Q: What does r²SCAN give for Ti2CN (space group P-3m1) (P-3m1 order with 100% unlike pairs)?
A: The lattice constant a is 2.983 Å, the lattice constant c is 15.44 Å, the density is 5.101 g/cm³ and the mean distance to the nearest neighbour is 2.143 Å.

Task: estimate the GGA-PBEsol result for HfTa2NbC3 (space group R3m).
Answer: volume 12.5 Å³ per atom